formula	symmetry	method	inversion energy at the PBE level (positive for normal, negative for inverted ordering) [eV]
rhombohedral SbC$_{2}$H$_{2}$I$_{3}$	R$\bar{3}$m, no. 166	PBE with spin-orbit coupling	-1.02